First-principles data

PET-OMat-S (machine-learned potential) run on HfWO4 (hafnium tungsten oxide) (P4/nmm, no. 129) finished: volume = 10.8 Å³/atom